PBEsol+D3(BJ)+SOC predicts that cadmium zinc selenide (CdZnSe2) (P3m1) has an electron band mass of 0.07 m₀.
GGA-PBEsol gives cesium silver oxide (Cs3AgO) (P6_3/mmc) (-3% biaxial strain in the (10-10) plane, other dimensions held) (remark: doubtful) an electron band mass of 0.49 m₀.
PBE+SOC gives B3 AlP an electron band mass of 0.33 m₀.
GGA-PBE predicts that potassium scandium zirconium oxide (KScZr2O6) (P4/mmm) has an electron band mass of 0.90 m₀.
DFT-LDA predicts that Mg2GeSiN4 (Pc) (+2% uniaxial strain along [100], other dimensions held) has an electron band mass of 0.31 m₀.
GGA-PBEsol predicts that sodium lanthanum titanium oxide (NaLaTi2O6) (P4/mmm) (+2.25% shear strain between [110] and [001]) (remark: doubtful) has an electron band mass of 0.60 m₀.
GGA-PBEsol gives H4NF Ih (-1% biaxial strain in the (0001) plane) an electron band mass of 0.54 m₀.
GGA-PBEsol predicts that K2NaAlF6 (Fm-3m) (-2% biaxial strain in the (111) plane) has an electron band mass of 0.53 m₀.